Compound; Space group; Theory; Result
CoNi; C2/m, #12; r2SCAN; "occupation n_3d per Co atom 7.7; band center ε_3d − EF of occupied Co states -2.97 eV; occupation n_3d per Ni atom 8.8; band center ε_3d − EF of occupied Ni states -2.53 eV"
LaScTiIr₂; I-4m2, #119; r2SCAN; "occupation n_3d per Ti atom 2.7; band center ε_3d − EF of occupied Ti states -2.14 eV; occupation n_5d per Ir atom 8.1; band center ε_5d − EF of occupied Ir states -3.06 eV"